Simulation summary

Formula & Space group & Case & Method & Conduction band minimum below the vacuum level [eV] \\
\hline
(11-20) BeNaP surface & #194 & thickness t = 5.5 Å & DFT (r2SCAN) & 3.0 \\